DFT results

Crystal, Space group, System, Method, Remark, Result
Mn2CoAl, F-43m, "Hg substituting for Al (Hg_Al), 1 in 8", r2SCAN+rVV10, -, calculated gap between filled and empty levels 0.000 eV
In6N5As, P31m, "neutral As-on-In antisite (site 1 of 3), 36-atom cell", PBEsol, -, calculated gap between filled and empty levels 0.000 eV
Ga6NP3As2, P1, -, vdW-DF-C09, -, calculated gap between filled and empty levels 0.000 eV
GaAl3As3Sb, P3m1, "neutral antisite Al on the Sb sublattice (Al_Sb), 32-atom cell", HSE06, -, calculated gap between filled and empty levels 0.000 eV
Ag2SnSe3, Fdd2, "Na substituting for Ag (Na_Ag) (site 1 of 3), 1 in 8", HSE06, -, calculated gap between filled and empty levels 0.511 eV
Mo3VSeTe7, P3m1, "Sb substituting for Te (Sb_Te) (site 6 of 7), 1 in 21", B3LYP, -, calculated gap between filled and empty levels 0.000 eV; net spin moment of the cell 4 μB; largest spin moment on one atom 1.594 μB
LaTl2P2S7, C2/m, "neutral missing P atom (v_P) (next to 4 S), 24-atom cell", EV93, -, calculated gap between filled and empty levels 0.000 eV
Ti3Si5C8, R3m, "Ge substituting for C (Ge_C) (site 5 of 8), 3.12% Ge", PBEsol, -, calculated gap between filled and empty levels 0.000 eV
Bi3SbSeTe5, Cm, "neutral Bi vacancy (site 1 of 3), 30-atom cell", LDA, -, calculated gap between filled and empty levels 0.000 eV
γ-InSe, R3m, "Li substituting for In (site 2 of 2), 1 in 14", HSE06+D3(BJ), doubtful, calculated gap between filled and empty levels 0.123 eV
Cd5Zn3S7Se, P3m1, "P substituting for S (P_S) (site 5 of 7), 1 in 21", HSE06, -, calculated gap between filled and empty levels 0.000 eV
Ba6Ni5O15, R32, "Ca substituting for Ba (Ca_Ba) (8-fold site), 1 in 6", PBEsol, -, calculated gap between filled and empty levels 0.000 eV
cubic cesium sodium iron chloride, -, "neutral Cs self-interstitial (Cs_i), 30-atom cell", DD-r2SCANH, -, calculated gap between filled and empty levels 1.354 eV; net spin moment of the cell 14 μB; largest spin moment on one atom 4.278 μB
Rb2TaSCl5, I4mm, "N substituting for S (N_S), 1 in 4", HSE06, -, calculated gap between filled and empty levels 1.774 eV; net spin moment of the cell 1 μB; largest spin moment on one atom 0.681 μB
α-vanadium(V) oxide, -, "P substituting for O (P_O) (2-fold site), 1 in 20", HSE06, -, calculated gap between filled and empty levels 0.750 eV; net spin moment of the cell 3 μB; largest spin moment on one atom 0.715 μB
chalcopyrite cadmium tin arsenide, -, -, TM, -, calculated gap between filled and empty levels 0.000 eV
GeSb2Se2Te2, Cm, "Bi substituting for Te (Bi_Te) (next to 3 Ge and 3 Sb), 1 in 12", GAM, -, calculated gap between filled and empty levels 0.000 eV
TiSn2S6, -, "vanadium substituting for Sn in a sheet, 12.5% V", HSE06, -, calculated gap between filled and empty levels 1.270 eV; net spin moment of the cell 1 μB; largest spin moment on one atom 1.062 μB
TiP2O6F2, P-3, "Si substituting for P (Si_P), 1 in 6", LDA, -, calculated gap between filled and empty levels 0.000 eV
tetragonal barium tungstate, -, "Mg substituting for W (Mg_W), 12.5% Mg", HISS, -, calculated gap between filled and empty levels 4.372 eV; net spin moment of the cell 4 μB; largest spin moment on one atom 0.838 μB
InAl3As2Sb2, R3m, "neutral antisite Sb on the In sublattice (Sb_In), 32-atom cell", PBEsol, -, calculated gap between filled and empty levels 0.000 eV
ordered HgS0.25Se0.75, Pmn2_1, "Te substituting for Se (Te_Se) (site 2 of 2), 1 in 12", HSE06, -, calculated gap between filled and empty levels 0.000 eV
Sr3AlO4F, I4/mcm, "K substituting for Sr (K_Sr) (10-fold site), 1 in 12", DD-PBE0, -, calculated gap between filled and empty levels 0.000 eV; net spin moment of the cell 1 μB; largest spin moment on one atom 0.097 μB
Ge2Sb2SeTe4, Cm, -, SOGGA11, -, calculated gap between filled and empty levels 0.000 eV